Calculated properties

crystal  space group  system  theory  remark  result
hexagonal CaIn2(11-20)  #194  film 7.3 angstroms in thickness  r2SCAN  doubtful: the cells may differ in a second way, such as a distortion that only some of them made, so their differences needn't come from the stated change  mean NN distance 3.111 angstrom; height difference between the highest and lowest nuclei in the film 5.267 angstrom; minimum interatomic distance 2.963 angstrom
tetragonal CeSnS4  #123  -  rSCAN  -  density of states within about 0.4 eV of the Fermi energy 0.704 states/eV per atom
tetragonal MnFePt2Ni12  #123  neutral nickel-on-platinum antisite (Ni(Pt)) (site 2 of 2), simulation box of 32 atoms  PBEsol  doubtful: the average over energy may be far from the value at the Fermi level itself, and can even change the other way  spin polarization near the Fermi level -42.16 %
Gd2Cl3  C2/m  neutral Gd interstitial, 30-atom cell, Cl-rich  PBEsol  -  E_f 6.23 eV
CdHgSTe  R3m  neutral Cd-on-Hg antisite (next to 3 S and 1 Te), 32-atom cell, from the pure elements  PET-OMAD-S (machine-learned potential)  -  E_f -0.73 eV
rhombohedral Ti2SbTe2  #166  -  HSE06+D3(BJ)  -  density of states within about 0.4 eV of the Fermi energy 0.513 states/eV per atom
orthorhombic Hf3Cr2FeAu3Si6  #22  -  SOGGA  -  density of states within about 0.4 eV of the Fermi energy 0.666 states/eV per atom; spin polarization near the Fermi level -19.53 %; largest local magnetic moment (spin contribution) 1.972 Bohr magnetons
orthorhombic LaInPo2  #38  substitutional lead impurity at the indium site (Pb(In)), 1/6 substitution  HSE06  -  calculated width of the largest electronic gap close to EF 0.293 eV; calculated E_gap (HOMO-LUMO) 0.000 eV
orthorhombic AgMnZrS4  #74  -  HSE06  not the ground state  largest local magnetic moment (spin contribution) 4.167 Bohr magnetons
cubic Ti4Fe3RuAl8  #215  -  PBEsol  -  harmonic mean of the directional hole effective masses 0.850 m_0; mixing energy relative to TiRuAl2 and TiFeAl2 in the F-43m structure 1.984 meV/atom
monoclinic BaMgSiS4  #11  substitutional antimony impurity at the magnesium site (Sb(Mg)), 1/4 substitution  r2SCAN+SOC  -  net spin magnetisation per cell 0.938 Bohr magnetons; largest local magnetic moment (spin contribution) 0.344 Bohr magnetons; maximum absolute local orbital moment 0.006 Bohr magnetons
Pd5Se  C2/m  -  r2SCAN+D3(BJ)  -  density of states within about 0.2 eV of the Fermi energy 0.716 states/eV per atom